Calculated properties

zinc-blende BP (space group #216), copper-for-boron substitution; DD-RSH-CAM; distance from the Cu atom to its nearest neighbour, P (charge +1) 2.14 Å; displacement of the Cu atom from the lattice site (charge +1) 0.10 Å; distance from the Cu atom to its nearest neighbour, P (charge 0) 2.12 Å; displacement of the Cu atom from the lattice site (charge 0) 0.07 Å; distance from the Cu atom to its nearest neighbour, P (charge -1) 2.12 Å; displacement of the Cu atom from the lattice site (charge -1) 0.06 Å